At the DFT (PBEsol) level, cubic MgPd2Sn (No. 225) shows an average volume per atom of 16.5 Å³ per atom.